First-principles data

Within ωB97X-D3(BJ), the gas-phase ligand exchange TaBr5 + Al(C2H5)3 → Ta(C2H5)Br4 + Al(C2H5)2Br is found to have an entropy change of the reaction at 298 K and 1 bar of 9.9 J/(mol K) and a ZPE correction to ΔH<sub>rxn</sub> of 4.0 kJ mol⁻¹.
Within DFT-LDA, perovskite SrTiO3 with 3 Ba for Sr in 4 formula units (lowest arrangement found, stress-free, space group Pm, pseudocubic axes a ≤ b ≤ c, single domain at 0 K and fixed strain) (remark: the same calculation in r2SCAN+rVV10 missed its lab check; a lower form of the perovskite cell exists; seems to include a switch that may be irreversible; the cell is polar, so this may be a frozen ferroelectric's response; omits the quantum motion that keeps real SrTiO3 non-polar) is found to have an a-axis relative permittivity between −1 and +1 MV/cm of 240, an a-axis polarisation induced by a field of 1 MV/cm in the less polarisable sense of 9.44 μC/cm2, a stored energy density at 1 MV/cm along a (stiffer field polarity) of 3.89 J/cm³, an a-axis polarisation induced by a field of 1 MV/cm in the more polarisable sense of 32.81 μC/cm2 and a stored energy density at 1 MV/cm along a (softer field polarity) of 3.45 J/cm³.